r²SCAN gives a Ga atom (with a share of the trapped electrons; neighbours O at 1.86, 1.87 and 1.94 Å; nearest metal Ga at 2.41 Å; 3.94 Å from the defect) at interstitial H (charge -1; as a hydroxyl; nearest metals Ga at 2.4 Å, Ga at 2.5 Å, Ga at 2.6 Å, Ga at 3.1 Å and Ga at 3.2 Å) in amorphous gallium zinc oxide with an atomic Ga:Zn ratio of 5:1 (remark: not checked against measurements; a learned potential made the glass; metals trap two of the electrons; includes a lasting rearrangement of the glass; without the cell's charged background, about 0.2 eV higher per unit of positive charge; with the core hole its sign may differ) an initial-state Ga 1s binding-energy shift (relative to its element's mean in the defect-free film) of -0.01 eV and an initial-state Ga 1s binding-energy shift (relative to the same atom without the defect) of 0.16 eV. r²SCAN predicts that a Ga atom (neighbours O at 1.85, 1.92, 1.92, 1.97 and 2.22 Å; nearest metal Ga at 2.95 Å; 3.56 Å from the defect) at an O vacancy (charge +2; the missing O was bonded to 3 Ga; nearest metals Ga at 1.6 Å, Ga at 2.1 Å, Ga at 2.2 Å, Ga at 3.1 Å and Ga at 3.3 Å) in Ga₂O₃ in the amorphous phase (remark: not checked against measurements; a learned potential made the glass; includes a lasting rearrangement of the glass; without the cell's charged background, about 0.2 eV higher per unit of positive charge; with the core hole its sign may differ) has an initial-state Ga 1s binding-energy shift (relative to its element's mean in the defect-free film) of 0.32 eV and an initial-state Ga 1s binding-energy shift (relative to the same atom without the defect) of 0.43 eV. r²SCAN predicts that a Ga atom (bonded to 5 O; 2.92 Å from the defect) at interstitial H (charge -1; as H on metal; nearest metals Ga at 1.6 Å, Ga at 2.3 Å, Ga at 2.4 Å, Ga at 2.9 Å and In at 3.2 Å) in amorphous indium gallium oxide with an atomic In:Ga ratio of 1:5 (remark: not checked against measurements; a learned potential made the glass; usually not the lowest form at this charge; without the cell's charged background, about 0.2 eV higher per unit of positive charge; with the core hole its sign may differ) has an initial-state Ga 1s binding-energy shift (relative to its element's mean in the defect-free film) of -0.02 eV and an initial-state Ga 1s binding-energy shift (relative to the same atom without the defect) of 0.08 eV. r²SCAN predicts that a Ga atom (bonded to 5 O; 3.89 Å from the defect) at an O vacancy holding one H (charge -1; as H on metal; the missing O was bonded to 2 Ga and 1 Zn; nearest metals Zn at 1.7 Å, Ga at 1.9 Å, Zn at 2.5 Å, Zn at 3.0 Å and Ga at 3.1 Å) in amorphous Ga-Zn oxide (Ga:Zn = 1:1) (remark: not checked against measurements; a learned potential made the glass; metals trap two of the electrons; includes a lasting rearrangement of the glass; without the cell's charged background, about 0.2 eV higher per unit of positive charge; with the core hole its sign may differ) has an initial-state Ga 1s binding-energy shift (relative to its element's mean in the defect-free film) of 0.08 eV and an initial-state Ga 1s binding-energy shift (relative to the same atom without the defect) of 0.18 eV.